DFT results

When MoCl5 adsorbed on a full inhibitor layer of trimethoxy(propyl)silane (bound by Si(nPr)(OMe)3 + H* → SiC5H13O2* + CH4O; 2.5 per nm²) on amorphous HfO₂ with 6.7 OH/nm² (1.19 nm² cell) is calculated with r2SCAN+rVV10 (remark: one patch of a glass that a learned potential made), the nearest-neighbor distance from the molecule's Cl to inhibitor H is 2.79 Å, the height of the precursor Mo atom above the topmost heavy atom of the undisturbed layer is 1.3 Å and the net molecular charge in the adsorbed state (Bader partitioning) is -0.25 e.

We ran r2SCAN+rVV10 on the reaction Ru(dmpd)* + H2 → RuH* + Hdmpd on amorphous TiO₂ with 4.1 OH per nm², functionalized through O-H* + Ru(dmpd)2 → O-Ru(dmpd)* + Hdmpd, dmpd = dimethylpentadienyl (1.46 nm² cell) (remark: one patch of a glass that a learned potential made; the precursor's own reaction is doubtful) and found that its r(Ru–H) for the bond formed, product structure is 1.56 Å.

We ran transition-state theory on optB88-vdW//r2SCAN+rVV10 on the reaction Mo(C6H6)2 → C12H11Mo* + H* (by C-H scission) at a full inhibitor layer of aniline (bound by aniline → C6H6N* + ½ H2; 2.7 per nm²), less one molecule per cell, on W(110) (clean surface) (1.48 nm² cell, gas at 10 Pa) (remark: not checked against measurements; a spectator ligand has slipped on or left its metal; a structure isn't fully relaxed; an unconfirmed saddle; other bonds change too; with estimated vibrations) and found that its log10 of the reaction probability at 250 °C is 0.0.

When (ethylcyclopentadienyl)(pyrrolyl)ruthenium adsorbed on pristine TiN(100) (1.16 nm² cell) is calculated with r2SCAN+rVV10 (remark: a lower, reacted state exists), the change in the cell's dipole moment on adsorption (positive if its positive end points outward) is 0.60 e Å, the Φ(with adsorbate) − Φ(without adsorbate) is -0.95 eV, the ΔE_ZPE of adsorption is -0.01 eV and the harmonic-limit adsorption entropy at 250 °C, 1 bar is -198 J/(mol K).

We ran rev-vdW-DF2//r2SCAN+rVV10 on the reaction [C5H6O2]H* + CoCp2 → [C5H6O2]Co(C5H5)* + CpH (CoCp2 = bis(cyclopentadienyl)cobalt) at a full inhibitor layer of acetylacetone (enol) (bound by Hacac → C5H7O2* + ½ H2; 2.5 per nm²) on Ru(0001) (clean surface) (1.57 nm² cell) (remark: not checked against measurements) and found that its energy of the transition state with respect to the separated reactants is 1.25 eV, its ETS − EIS, with the adsorbed state as initial state (IS) is 2.15 eV, its reaction energy with the products still adsorbed, referenced to the separated reactants is 0.26 eV and its ΔEr for non-interacting reactants going to non-interacting products is 0.62 eV.

We ran r2SCAN+rVV10 on MoO2Cl2 adsorbed on a full inhibitor layer of butanethiol (bound by BuSH → C4H9S* + ½ H2; 5.6 per nm²) on bare Cu(110) (1.08 nm² cell) (remark: not checked against measurements) and found that its adsorption energy for molecular (undissociated) adsorption, negative if favourable is -0.45 eV.

When the reaction O-H* + Si(NCO)4 → O-Si(NCO)3* + HNCO at a full inhibitor layer of (dimethylamino)trimethylsilane (bound by SiMe3(NMe2) + H* → SiC3H9* + C2H7N; 2.8 per nm²), less one molecule per cell, on amorphous SiO₂ with 4.1 OH/nm² (1.45 nm² cell, gas at 10 Pa) is calculated with transition-state theory on HSE06-D3(BJ)//r2SCAN+rVV10 (remark: not checked against measurements; one patch of a glass that a learned potential made; the slab has a lower form; with estimated vibrations), the log10 of the net turnover frequency in s⁻¹ at 150 °C, neglecting competing reactions is -11.3, the log10 of the net turnover frequency in s⁻¹ at 250 °C, neglecting competing reactions is -9.6 and the log10 of the net turnover frequency in s⁻¹ at 350 °C, neglecting competing reactions is -8.5.

When the reaction Co(C5H5)* + H2 → CoH(C5H5)* + H* (with that H on an atom that held the fragment) on cobaltocene-exposed amorphous Al₂O₃ (7.2 OH·nm⁻²) carrying O-Co(C₅H₅)* from reaction with O-H*, with CpH released (1.11 nm² cell, gas at 10 Pa) is calculated with transition-state theory on ωB97M-V//r2SCAN+rVV10 (remark: not checked against measurements; includes a rearrangement of the surface; one patch of a glass that a learned potential made; the precursor's own reaction is doubtful; the reference surface isn't in its lowest form; the slab has a lower form; with estimated vibrations), the log k (base 10, k in s⁻¹) for the surface reaction from the adsorbed state at 250 °C is 9.2.